{"formula": "CrPt5", "case": "film, in (010) orientation,, about 12 Å thick, with Ni for the outermost Pt", "xc": "PBEsol+SOC", "work function [eV]": 4.69}
{"formula": "BaCoSi2", "case": "film, in (100) orientation,, about 10 Å thick (on the ordered crystal's own axes)", "xc": "AM05", "work function [eV]": 2.59}
{"formula": "HfPd2Cu", "sg": "Pmmn", "case": "(100) facet, 9.1 Å film", "xc": "r2SCAN", "work function [eV]": 4.45}
{"formula": "Sr2Zn6Ga3", "sg": "P-62m", "case": "(10-10) surface, 13.3 Å film", "xc": "r2SCAN", "work function [eV]": 3.24}
{"formula": "Ta8Mo", "sg": "I4/mmm", "case": "(101) facet, 12.3 Å film", "xc": "PBEsol", "work function [eV]": 3.91}
{"formula": "Nb2Co3Cu", "sg": "Ama2", "case": "(110) facet, 8.5 Å film", "xc": "HSE06", "work function [eV]": 3.94}
{"formula": "Sr2PtI", "case": "film, in (010) orientation,, about 9 Å thick (on the ordered crystal's own axes)", "xc": "r2SCAN", "work function [eV]": 2.37}
{"formula": "CaCoSb2", "sg": "P4/nmm", "case": "(101) facet, 7.8 Å film", "xc": "HSE06", "work function [eV]": 4.62}
{"formula": "ScCoC2", "sg": "P4/nmm", "case": "(100) facet, 15.0 Å film", "xc": "HISS", "work function [eV]": 3.69}
{"formula": "Y2NiZn", "sg": "Fm-3m", "case": "(110) facet, 12.1 Å film", "xc": "PBEsol", "work function [eV]": 3.35}
{"formula": "BaSr2Zn", "case": "(110) film, about 8 Å thick (on the ordered crystal's own axes), with La for the outermost Ba", "xc": "PBEsol", "work function [eV]": 2.75}
{"formula": "Sc2PtPd", "case": "film, in (110) orientation,, about 9 Å thick", "xc": "r2SCAN", "work function [eV]": 3.65}